Calculated properties

transition state in the aqueous cleavage of the Ge-Si bond of GeH3-SiH3 (a cluster model of SiGe) by water (helped by H3PO4), 3 further explicit waters, etchant at 1 mol/L, direct path with no adduct; at this point: Ge-O forms, Ge-Si breaks and 2 H transfers by ωB97M-V/SMD//B3LYP-D4 => Ge-Si WBO (bond to leaving group) 0.28, net atomic charge of the germanium centre from intrinsic atomic orbitals 0.69 e, leaving Si atom charge (IAO) 0.10 e, forming-bond Ge–O Wiberg index 0.42
Ga-Zn-O in the amorphous phase (Ga:Zn at. ratio 5:1), O atom (neighbours Ga at 1.80 Å (which has 4 O), Ga at 1.86 Å (6 O), Ga at 2.33 Å (5 O); 3.69 Å from the defect) at an O vacancy (charge 0; the missing O was bonded to 3 Ga; nearest metals Ga at 1.3 Å, Ga at 1.4 Å, Ga at 3.0 Å, Ga at 3.2 Å and Ga at 3.5 Å) by HSE06 ΔSCF on r2SCAN geometries (remark: not checked against measurements; a learned potential made the glass; includes a lasting rearrangement of the glass) => ΔBE(O 1s) relative to the O mean in the defect-free film -1.13 eV
bare Mo(110), band of the antisymmetric C-H stretch of CH3 bonded to Pt (2 modes per cell) at the reacting site after the step Pt(MeCp)Me3 → Pt(MeCp)Me2* + Me*, 1.1 nm² cell by r2SCAN+rVV10 (remark: other bonds also changed, which the equation doesn't show; the product may have lower forms) => avg. bond length (stretching bonds) 1.093 Å, Cartesian interatomic force constant along the bond 30.2 eV/Å²
[Al(CH3CH(CH2)CH3)2(Me-amd)] adsorbed on a (110)-oriented RuAl substrate with a mixed Al/Ru terminating layer, Me-amd: N,N'-dimethylacetamidinate by optB88-vdW//rev-vdW-DF2 (remark: the same calculation in rev-vdW-DF2 missed its lab check) => adsorption energy E_ads (negative = bound) -2.59 eV, formation energy (reference phases: Al(s), CH4(g), NH3(g), H2(g)) 5.51 eV
wurtzite GaN, defect pair of cadmium at the gallium position and indium at the gallium position, charge +1, spin 1, about C1 symmetry, nucleus: Ga with 4 N at 1.93 to 1.96 Å, 1.96 Å from the atom with the most spin by DFT-HSE06 (remark: the isotropic part lacks core polarization) => principal value of A(⁶⁹Ga) closest to zero -43.1 MHz, ⁶⁹Ga principal hyperfine coupling constant (second largest in magnitude) -46.8 MHz, gallium-69 hyperfine parameter along the principal axis of strongest coupling -47.4 MHz
OH-terminated amorphous InGaZnO4 (6.9 OH nm⁻²), band of the twist of CH2 bonded to C and N (mixed with the rock of CH3 bonded to C; the lower in wavenumber of 2 such; one mode per cell) at the reacting site before the step O-SiH2(NEt2)* + H2O → O-SiH2(OH)* + HNEt2 (earlier: SiH2(NEt2)2 binds at O-H and loses NEt2 as HNEt2), A_cell = 1.2 nm² by DFT-PBEsol (remark: such values missed their lab check in r2SCAN+rVV10; one small patch, and a learned potential made the glass) => harmonic frequency 1260 cm-1
S_O defect near the amorphous SiO2/1L MoS2 interface, 2.5 Å deep in the a-SiO2 layer measured from interface 2, bonded to 2 Si by r2SCAN+rVV10 (remark: one site in one model; shallow levels aren't counted) => lowest-energy charge state throughout the monolayer MoS2 gap 0.00 e
Ni2Al3 (P-3m1), cleavage on the (10-10) plane, D513 structure, cut between atomic planes 1.16 Å apart, with Al outermost on one side and Ni and Al on the other, reconstructed in a cell of 6.30 × 6.30 Å at 101° by RPBE on rescaled r2SCAN geometries (remark: not checked against measurements) => Griffith work of fracture after relaxation (both fracture surfaces together, lowest-energy structure identified by r2SCAN) 3.21 J/m²
reaction Ru(CH2CHCHCH2)(PhEt)* → Ru(CH2CHCHCH)(PhEt)* + H* on Ru(10-11), PhEt: ethylbenzene by RPBE//rev-vdW-DF2 (remark: an adsorbate's ring lies on the surface, and has nearly left its metal) => reaction barrier measured from the adsorbed reactant 0.39 eV
Co on Mo's site beside a vacancy of Se in free-standing monolayer 2H-MoSe2 by dielectric-dependent range-separated hybrid r2SCAN => favoured charge state q for E_F in the middle of the gap 0.00 e, most positive stable charge state 1 e, lowest thermodynamically stable charge state -2 e
gas-phase CH4 activation by RuCl2(CO)2 through oxidative addition to yield RuH(CH3)Cl2(CO)2 by PW6B95-D3(BJ)//ωB97X-D3(BJ) (remark: the same calculation in ωB97M-V missed its lab check on activation energies; a lower saddle may exist) => enthalpy of the singlet transition state for step 2 of 2 relative to the separated reactants at 298 K 133.2 kJ mol⁻¹
P at the Mo(110)/bilayer graphene coincidence interface, one solute in every 1.12 nm², 16:22 surface cells coincident, 6.2° twist, graphene lattice strained by -0.1% and -2.6% by r2SCAN+rVV10 (remark: the same calculation in r2SCAN missed its lab check; an idealized interface, with no sites tried inside the graphene) => change in ideal work of separation per segregant atom, Rice-Wang thermodynamic model, segregant on the Mo fracture surface (negative if embrittling) -0.53 eV, W_sep(segregated) − W_sep(clean), solute on the Mo free surface -0.08 J/m²
the gas-phase dissociative electron attachment e⁻ + AlMe2(NC4H8) → AlMe(NC4H8)⁻ + CH3, ligand: pyrrolidino by B2GP-PLYP-D3(BJ)//ωB97X-D3(BJ) (remark: not checked against measurements) => thermodynamic threshold energy at 0 K 2.55 eV
a Ga dangling bond (backed by three N) near the interface of SiO2 on the polar faces of GaN, 0.7 Å into the GaN from interface 1, the Ga face, (0001), of GaN against SiO2, total charge 0, reaction: among the atoms of Ga-H + HCl, a step that breaks Ga-H and O-H and forms Ga-Cl and H-H by DFT-HSE06 (remark: one path at one site in one model; not checked against measurements) => energy of the reaction's starting structure, taking the isolated uncharged passivated site plus HCl in vacuum as zero -0.20 eV, E_FS relative to isolated neutral passivated site + HCl(g) -0.29 eV
tetragonal P42/nmc phase of Hf0.5Zr0.5O2 with 3.12% of the O sublattice left vacant without charge compensation, Hf16Zr16O62 SQS supercell, one configuration, matched to the polar phase's (001) plane at -2% biaxial strain, own lowest-energy orientation by HSE06 on r2SCAN+rVV10 geometries (remark: the same calculation in r2SCAN+rVV10 missed its lab check) => total energy difference with respect to the Pca2_1 ferroelectric film 31.2 meV per formula unit
Re_2/SiO2(101) (α-cristobalite, 2.4 OSiMe3 nm⁻², 2.4 OH nm⁻²), lowest-energy structure found, unreacted with the surface by DFT-PBEsol (remark: the same calculation in r2SCAN+rVV10 missed its lab check; an atom lies within the surface; may include a change of the surface itself; rests on an intact structure that is metastable against reacting with the surface) => energy gain per atom on clustering of isolated adatoms (positive if clustering is favorable) 2.69 eV, energy to remove one atom from the cluster as an isolated adatom 5.38 eV
SiH3CH3* → CH3* + SiH3* on Si-terminated NbSi2(10-12) with 13.7 preadsorbed Si atoms/nm², lateral cell area: 1.53 nm² by harmonic transition-state theory on r2SCAN+rVV10//rev-vdW-DF2 (remark: the same calculation in rev-vdW-DF2 missed its lab check on clean surfaces' barriers; the layer has a lower arrangement that the search missed) => log10 k_f(200 °C) in s⁻¹ -5.2, log10 k_f(300 °C) in s⁻¹ -2.4, log10 k_f(400 °C) in s⁻¹ -0.4, log10 of the reaction probability per incident gas molecule at 300 °C -14.2
surface reaction SiCl3CH3* → CH3* + SiCl3* on C54 TiSi2(131) (Si/Ti termination, a < b < c setting) by harmonic transition-state theory on rev-vdW-DF2 (remark: this method missed its lab check on barriers; the path may rise further; only an estimate, as no saddle converged; further bonds break past the saddle) => log10 k_f(200 °C) in s⁻¹ 5.4, log10 k_f(300 °C) in s⁻¹ 6.5, log10 k_f(400 °C) in s⁻¹ 7.2, log₁₀(k_−1/s⁻¹), reverse step, per site with θ = 1 for each reacting adsorbate, T = 300 °C -2.1, log10 of the reaction probability per incident gas molecule at 300 °C -1.8
ordered AlSb0.5As0.5 (P-4m2), argon interstitial, ordered alloy, at the chemical-potential limit that minimizes the defect formation energy, μ_Ar = 0 eV referenced to the element by r2SCAN+rVV10 with HSE06 band edges (remark: a lower state may be missing; not checked against measurements) => E_f(q = +2, E_F = E_VBM) 3.50 eV, E_f(q = +1, E_F = E_VBM) 3.63 eV, E_f(q = 0, E_F = E_VBM) 3.64 eV, E_form (E_F at midgap) 3.64 eV
the aqueous cleavage of the Si-O bond of Si(OSiH3)2F-OSiH3 (a cluster model of SiO2) by water (helped by acetic acid), 3 further explicit waters, etchant at 1 mol/L, associative path by r2SCAN-D4/SMD//B3LYP-D4 (remark: this method missed its lab check) => effective activation Gibbs energy at 25 °C (maximum rise above the lowest preceding minimum, reactants included) 54.1 kJ mol⁻¹, log10 of the per-bond transition state theory rate in s⁻¹ at 25 °C in 1 M etchant 3.3
O vacancy with added H and OH near the interface of nitrided SiO2 on the polar faces of 4H-SiC, 0.9 Å deep in nitrided amorphous SiO2, counted from interface 1 (Si face (0001) of 4H-SiC) by DFT-r2SCAN (remark: one site in one model; a lower structure may be missing; not checked against measurements) => binding energy (positive if bound) relative to a free H atom and a free OH radical (charge +2 before and after) 8.90 eV, binding energy (positive if bound) relative to a free H atom and a free OH radical (charge 0 before and after) 7.44 eV, binding energy (positive if bound) relative to a free H atom and a free OH radical (Fermi level at the VBM of 4H-SiC) 8.65 eV, binding energy (positive if bound) relative to a free H atom and a free OH radical (Fermi level at mid-gap of 4H-SiC) 7.44 eV, binding energy (positive if bound) relative to a free H atom and a free OH radical (Fermi level at the CBM of 4H-SiC) 7.44 eV
cubic InP (F-43m), rhodium at the indium position, total spin moment of 1 μB in the +1 charge state and 2 μB in the 0 charge state by DFT-HSE06 (remark: the spin is unsure; such values missed their lab check) => PL FWHM (0 K, electron capture, initial charge +1) 0.14 eV, 0 K emission peak width (FWHM) for capture of a VBM hole by the 0 charge state 0.13 eV
reaction TiCpCl3* → TiCl3* + (Cp)* on Al-terminated γ-TiAl(110) precovered with 7.3 Cl per nm², lateral cell area: 1.37 nm² by harmonic transition-state theory on optB88-vdW//rev-vdW-DF2 (remark: the same calculation in rev-vdW-DF2 missed its lab check on clean surfaces' barriers; the surface itself rearranges; the program warned about an electronic state; counts from the reactant's rearranged layer; the search may have missed a lower arrangement of the layer; may include a further rebuilding of the surface; the layer is metastable; a lower path may have been missed; only an estimate, as no saddle converged; may be too fast, as any rise to the separated fragments isn't counted) => log10 of the reactive sticking probability at 300 °C, assuming no blocking by the layer -15.8
intermediate state in Mo-O bond cleavage by Cl⁻(aq) in MoO3 modeled as the cluster MoO2(OH)-OMoO2OH, 3 further explicit waters, etchant at 1 mol/L, a path on which the metal first binds the new group; at this point: with the bond whole and a new group other than water on the metal by ωB97M-V/SMD//B3LYP-D4 => WBI(Mo–Cl, new bond) 0.56